First-principles data

S-for-Si substitution at the (011) twin boundary of C54-TiSi<sub>2</sub>, 3.53 solute atoms per nm², axes named a < b < c / r²SCAN (remark: the solute's site lies off the boundary plane) / closest S-Ti approach: 2.46 angstrom / closest S-Si approach: 2.58 angstrom / net atomic charge of the S solute from Bader analysis: -1.14 e / additional expansion perpendicular to the boundary plane vs. the clean boundary: 0.00 angstrom